Computed values

AlV3O9 (space group C2/c), Al on V's site, site 4e at 0 0.49 0.25, in the growth that favours it most; r²SCAN with HSE06 band edges; formation energy with Fermi level in mid gap 3.81 eV
CuNb3O8 (space group P21/c), Cu on Nb's site, site 4e at 0.25 0.75 0.42, in the growth that favours it most; r²SCAN with HSE06 band edges (remark: further charges may be stable); formation energy with Fermi level in mid gap -0.66 eV
alpha-cristobalite germanium dioxide, native Ge interstitial, in the growth that favours it most; r²SCAN with HSE06 band edges; formation energy with Fermi level in mid gap 0.80 eV
Zr2ON2 (space group P1), N on O's site, site 1a at 0.29 0.3 0.82, in the growth that favours it most; r²SCAN with HSE06 band edges (remark: further charges may be stable); formation energy with Fermi level in mid gap 0.72 eV
cubic BAs (space group F-43m), interstitial B, in the growth that favours it most; r²SCAN with HSE06 band edges (remark: further charges may be stable); formation energy with Fermi level in mid gap 5.52 eV
silver hexafluorotitanate (space group P4<sub>2</sub>/mnm, No. 136), Nb dopant on a Ti site, in the growth that favours it most; r²SCAN with HSE06 band edges (remark: further charges may be stable); formation energy with Fermi level in mid gap 1.04 eV
double perovskite Ba<sub>2</sub>InSbO<sub>6</sub>, Mg dopant on an In site, in the growth that favours it most; r²SCAN with HSE06 band edges; formation energy with Fermi level in mid gap 0.50 eV
HfZrO4 (space group P21), Zr on Hf's site, in the growth that favours it most; r²SCAN with HSE06 band edges (remark: further charges may be stable); formation energy with Fermi level in mid gap -0.01 eV